Simulation summary

tetragonal GaZr4Si (space group I422); HISS; average DOS within approximately ±0.2 eV of the Fermi level 0.584 states/eV per atom
BaCaCuAl (space group R3m); r²SCAN; formation enthalpy -0.13 eV atom⁻¹
tetragonal ZnBeTe2 (space group P-4m2); HSE06; calculated bandgap 2.56 eV
Be3MgSeTe3 (space group R3m); PBEsol; Debye temperature derived from elastic moduli 281.6 K
triclinic AlGaInBAs2N2 (space group P1); BLYP (remark: doubtful: it includes the strain energy of another functional's geometry); E_mix (ref. InGaAlBAs4 and InGaAlBN4, both I-4) 130.4 meV atom⁻¹
SrBi2S6 (space group P-31m), +1% uniaxial strain along [1-100]; PBEsol; lowest optical phonon frequency at Γ (imaginary shown as negative) -26.53 cm-1
rhombohedral PtCuF6 (space group R-3); SevenNet-0 (machine-learned potential); formation enthalpy -1.37 eV atom⁻¹
tetragonal Ag2ScSi2 (space group I4/mmm); HSE06 (remark: without LO-TO splitting); ω_max(Γ) 535 cm-1
Zn2Sn2As3Sb (space group C2), -2.4% biaxial strain in the (001) plane; r²SCAN; first-shell Zn bond distance (max.) 2.592 Å; lattice strain perpendicular to the (001) planes 1.981 %
orthorhombic Pd2InMg4Sr (space group Immm); SevenNet-0 (machine-learned potential); formation enthalpy -0.46 eV atom⁻¹
monoclinic VCu2LiSe3S (space group Cm); LDA (remark: doubtful); direction-averaged optical dielectric constant 6.847; n_avg (long-wavelength limit, mean over directions) 2.617
L12 Pd3Ti; AM05 (remark: without LO-TO splitting); ω_max(Γ) 220 cm-1
tetragonal Al2Os2YB (space group P4/mmm); HSE06; bulk modulus B0 174 GPa
rhombohedral GaSF (space group R3m), P = 6 GPa; rVV10 (remark: without LO-TO splitting); ω_max(Γ) 601 cm-1
trigonal Sn2PtS5Se (space group P3m1); PBEsol (remark: doubtful: it includes the strain energy of another functional's geometry); formation enthalpy -0.40 eV atom⁻¹
monoclinic MoWSnSe6 (space group Cm); r²SCAN (remark: doubtful: it includes the strain energy of another functional's geometry); formation enthalpy -0.40 eV atom⁻¹